Calculated properties

Q: What does DFT-LDA give for trigonal AlYSe3 (P3m1, no. 156)?
A: The formation energy is -1.31 eV atom⁻¹.

Task: estimate the r2SCAN meta-GGA result for rhombohedral Zn3AgMg2 (R-3m, no. 166).
Answer: near-Fermi-level density of states (DOS, window half-width ≈ 0.2 eV) 0.252 states/eV per atom